rubidium scandium oxide (RbSc$_{15}$O$_{4}$) (space group P$\bar{3}$m1)
functional: r²SCAN
formation energy: -1.22 eV/atom

Li-Mg-Ni compound Li$_{2}$MgNi$_{2}$ (space group R$\bar{3}$m), (0001) slab, spin-unpolarized
functional: GGA-PBEsol
surface energy: 0.80 J/m2

silver aluminum telluride (AgAlTe$_{2}$) (space group I$\bar{4}$2d), (102) slab
functional: r²SCAN+rVV10
surface energy: 0.48 J/m2

strontium palladium oxide (Sr$_{4}$PdO$_{5}$) (space group I4/m), spin-unpolarized
functional: r²SCAN+rVV10
density: 5.70 g/cm³
cohesive energy: 5.05 eV/atom
states at Fermi level: 1.093 per eV per atom